Task: estimate the PBEsol result for cubic Pd₃Al₇ in Im3̄m (remark: doubtful).
Answer: density of states within about 0.4 eV of the Fermi level 0.258 states/eV per atom

Q: What does r2SCAN give for Mn2AlGaGe2 in Imma (no spin)?
A: The density of states within about 0.4 eV of the Fermi level is 0.799 states/eV per atom.

Q: What does PBEsol give for orthorhombic CdPbAs₂ in Ama2?
A: The density of states within about 0.4 eV of the Fermi level is 0.207 states/eV per atom.

Task: estimate the r2SCAN result for trigonal Fe₇SnAl₄ in P3̄m1.
Answer: density of states within about 0.4 eV of the Fermi level 0.628 states/eV per atom, spin polarisation near the Fermi level -53.39 % and largest spin moment on one atom 2.698 μB